Computed values

Within r²SCAN, tetragonal HfZr2NbO8 (space group I4/mmm) (remark: doubtful: a missing or small moment may come from starting with too little spin, or none) is found to have a density of states within about 0.4 eV of the Fermi energy of 0.399 states/eV per atom.
Within HSE06, orthorhombic BaAuO2 (space group Cmmm) (remark: doubtful) is found to have a calculated smallest valence-to-conduction band gap at the same k-point of 0.486 eV.
trigonal In4Al2N5P (space group P3m1) was studied in HSE06, where its calculated E_gap equals 0.00 eV.
tetragonal Ba2AuAg3Ge4 (space group P-4m2) was studied in PET-OMAD-S (machine-learned potential), where its ΔHf equals -0.36 eV/atom.